DFT results

Calculations on a neutral Mo vacancy in Mo6PtAl (Pm-3) (32-atom cell, from the pure elements) with PET-OMat-S (machine-learned potential) yield a formation energy of 3.0 eV.

Calculations on a W_Mo^{0} center (site 2 of 2) in ordered W0.25Mo0.75Te2 (P-6m2) (36-atom supercell, elemental reference states) with PET-OMat-S (machine-learned potential) (remark: doubtful: it includes the strain energy of another functional's geometry) yield a formation energy of 0.6 eV.

With MACE-MPA-0 (machine-learned potential), we obtain for a neutral Zr vacancy in Zr2GeSiO8 (P-4m2) (24-atom cell, from the pure elements) a formation energy of 16.6 eV.

Calculations on a Pd_i^{0} center in PdTaNbS6 (Cm) (27-atom supercell, elemental reference states) with PET-OMAD-S (machine-learned potential) (remark: doubtful: it includes the strain energy of another functional's geometry) yield a formation energy of -0.4 eV.

With PET-OMat-S (machine-learned potential), we obtain for a W_Zr^{0} center in ZrW2 (I41/amd) (-2.4% biaxial (001) strain, 24-atom supercell, W-rich conditions) a formation energy of 1.0 eV.

Calculations on a V_Sb^{0} center (next to 3 Se and 3 Te) in GeSb2Se2Te2 (R3m) (28-atom supercell, elemental reference states) with rev-vdW-DF2 yield a formation energy of 1.4 eV.

Calculations on a V_Ga^{0} center (site 1 of 2) in ordered In0.5Ga0.5N (P3m1) (32-atom supercell, elemental reference states) with PBEsol yield a formation energy of 6.7 eV.

With PET-OMat-S (machine-learned potential), we obtain for an Ir_Mn^{0} center in half-Heusler IrMnSb (24-atom supercell, elemental reference states) a formation energy of 1.0 eV.